DFT results

## Si2W in I4/mmm, tetragonal, V_W–V_Si complex
PBEsol results
remark: the same calculation in r2SCAN missed its lab check on diffusion in compounds; may not be converged with the cell's size
effective defect formation energy in the stoichiometric compound at 300 °C: 3.64 eV